Simulation summary

Calculations on the reaction O-H* + HfCp(NMe2)3 → O-Hf(C5H5)(NMe2)2* + HNMe2 (HfCp(NMe2)3 = (cyclopentadienyl)tris(dimethylamido)hafnium) at a full inhibitor layer of trimethoxy(propyl)silane (bound by Si(nPr)(OMe)3 + H* → SiC5H13O2* + CH4O; 2.8 per nm²), less one molecule per cell, on amorphous SiO2 with 4.1 OH per 100 Å² of surface (1.45 nm² surface unit cell, gas-phase pressure of 10 Pa) with transition-state theory on HSE06-D3(BJ)//r2SCAN+rVV10 (remark: not checked against measurements; from a constrained structure, not a true saddle; one patch of a glass that a learned potential made; the slab has a lower form; the top may be a constrained point on the way into the layer; with estimated vibrations) yield an Arrhenius activation energy referenced to the adsorbed state at 250 °C of 1.29 eV, a base-10 logarithm of the unimolecular rate constant from the adsorbed state in s⁻¹ at 250 °C of -2.2 and a log10 of the reactive sticking probability at 250 °C of -13.2.